Calculated properties

Q: What does BEEF-vdW give for Zn4SeS2Te (Pmm2) (remark: doubtful: it relaxed to a cell whose proportions differ from the given one's by over 8%)?
A: The electron band mass is 0.33 mₑ.

Q: What does DFT-LDA give for HgMg4SSe4 (R3m, #160)?
A: The electron band mass is 0.11 mₑ.

Q: What does GGA-PBEsol give for Mg2PH (R-3m, #166)?
A: The electron band mass is 0.42 mₑ.

Task: estimate the r²SCAN result for Ca3PBrI2 (Pm, #6).
Answer: electron band mass 0.70 mₑ

Q: What does TM give for Ag3AsS4 (I-42m, #121)?
A: The electron band mass is 0.13 mₑ.

Task: estimate the rVV10 result for Be4SeS3 (I4mm).
Answer: electron band mass 0.51 mₑ

Q: What does rSCAN give for Sr3CaS2O2 (P4/mmm, #123)?
A: The electron band mass is 0.43 mₑ.

Q: What does LAK give for LiNbTe2 (P63/mmc, #194)?
A: The electron band mass is 0.58 mₑ.

Q: What does r²SCAN+D3(BJ) give for Mg4Bi2AsPO12 (Amm2, #38)?
A: The electron band mass is 0.82 mₑ.

Q: What does GGA-PBEsol give for Al5N2As3 (I-4m2) (remark: doubtful)?
A: The electron band mass is 0.17 mₑ.

Q: What does r²SCAN give for NaAgNb6O16 (C2, #5)?
A: The electron band mass is 1.55 mₑ.

Task: estimate the GGA-PBEsol result for SrAs2Se4 (P1, #1).
Answer: electron band mass 0.27 mₑ

Task: estimate the r²SCAN result for LiSr2NSe (P4/mmm, #123).
Answer: electron band mass 0.26 mₑ

Q: What does GGA-PBEsol give for Ag3In2GaS6 (C2/m) (remark: doubtful: it relaxed to a cell whose proportions differ from the given one's by over 8%)?
A: The electron band mass is 0.17 mₑ.

Q: What does r²SCAN+D3(BJ) give for CaOBr (C2/m, #12) (remark: doubtful)?
A: The electron band mass is 1.29 mₑ.

Q: What does GGA-PBEsol give for Li2AgAsS4 (I-42m, #121)?
A: The electron band mass is 0.48 mₑ.

Task: estimate the mBEEF result for SrGaPO (P3m1, #156).
Answer: electron band mass 0.32 mₑ

Q: What does GGA-PBEsol give for Ta2WO8 (Cm)?
A: The electron band mass is 0.93 mₑ.

Q: What does r²SCAN give for LiGaSTe (I212121, #24)?
A: The electron band mass is 0.34 mₑ.

Q: What does r²SCAN+D3(BJ)-ATM give for YLuCu2Te4 (P2/m, #10)?
A: The electron band mass is 0.27 mₑ.

Task: estimate the r²SCAN result for Sr4Zn2SbAsBi2 (Cm, #8).
Answer: electron band mass 0.56 mₑ

Task: estimate the HISS result for PbNbNO2 (I4cm, #108) (remark: doubtful).
Answer: electron band mass 0.70 mₑ

Q: What does r²SCAN+D3(BJ) give for KCaClBr2 (Cmcm, #63)?
A: The electron band mass is 0.75 mₑ.

Task: estimate the r²SCAN+D3(BJ)-ATM result for CsClF2 (Pnnm, #58) (remark: doubtful).
Answer: electron band mass 3.41 mₑ

Task: estimate the PBEsol+D3 result for MgGa2S4 (P-42m, #111).
Answer: electron band mass 0.24 mₑ

Task: estimate the GGA-PBEsol result for LaBiO2S (P21/m, #11).
Answer: electron band mass 0.85 mₑ

Task: estimate the r²SCAN result for Cs2CaICl3 (Immm, #71).
Answer: electron band mass 0.46 mₑ

Q: What does HSE give for HgSc4As4S (R3m, #160)?
A: The electron band mass is 0.39 mₑ.

Q: What does GGA-PBEsol give for Mg2CdZn3O6 (P3m1, #156)?
A: The electron band mass is 0.24 mₑ.

Q: What does HISS give for Pb3ZnSe4 (P4/mmm, #123)?
A: The electron band mass is 0.36 mₑ.

Q: What does r²SCAN give for ScAgCr2O8 (I-4m2, #119)?
A: The electron band mass is 1.37 mₑ.

Task: estimate the r²SCAN result for RbAgS (P63/mmc, #194).
Answer: electron band mass 0.14 mₑ